antipolar Pbca-HfO2 with 6.25% of the host cations replaced by neodymium and 1.56% of the oxygen sites left vacant to compensate, clamped to the polar phase's (111) plane at +2% biaxial strain, in its own lowest orientation, one quasi-random Hf30Nd2O63 cell; r2SCAN+rVV10; mean atomic charge of Nd from Bader analysis: 2.22 e; mean atomic charge of Hf from Bader analysis: 2.73 e; mean atomic charge of O from Bader analysis: -1.37 e